DFT results

CH3CHCH on the Si-terminated C49-TiSi2(021) surface (a < c < b) | rev-vdW-DF2 | shortest interfacial C–Si bond, adsorbate C to surface Si: 1.86 Å | shortest interfacial C–Ti bond, adsorbate C to surface Ti: 2.45 Å | longest C-H bond length in the adsorbate: 1.10 Å | longest carbon-carbon bond length in the adsorbate: 1.50 Å
SiCl3CH2CHCH2 adsorbed on the Ni/Si termination of NiSi(111) | rev-vdW-DF2 | shortest interfacial C–Si bond, adsorbate C to surface Si: 1.94 Å | d(C–C) in the adsorbate: 1.54 Å | adsorbate C–Si bond length: 1.87 Å | longest Si-Cl bond length in the adsorbate: 2.06 Å
SiICH2CHCH2 on Si-terminated CoSi2(111) | rev-vdW-DF2 | shortest interfacial C–Si bond, adsorbate C to surface Si: 1.96 Å | shortest interfacial C–Co bond, adsorbate C to surface Co: 2.21 Å | shortest interfacial Si–Co bond, adsorbate Si to surface Co: 2.24 Å | shortest bond from adsorbate Si to surface Si: 2.37 Å | longest carbon-carbon bond length in the adsorbate: 1.55 Å | adsorbate C–Si bond length: 1.91 Å
CH2OH adsorbed on Si-terminated tetragonal MoSi2(112) | rev-vdW-DF2 | shortest interfacial C–Si bond, adsorbate C to surface Si: 1.93 Å | longest C-H bond length in the adsorbate: 1.11 Å | adsorbate C–O bond length: 1.42 Å | adsorbate O–H bond length: 0.98 Å
CH2CHCH on Si-terminated NiSi2(111) | rev-vdW-DF2 | shortest interfacial C–Si bond, adsorbate C to surface Si: 1.88 Å | longest C-H bond length in the adsorbate: 1.11 Å | longest carbon-carbon bond length in the adsorbate: 1.51 Å
cyclo[CH2CH2CH2CH2CH2CH2CH2CH] adsorbed on Si-terminated IrSi(011) (axes b < a < c) | rev-vdW-DF2 | shortest interfacial C–Si bond, adsorbate C to surface Si: 1.92 Å | longest carbon-carbon bond length in the adsorbate: 1.55 Å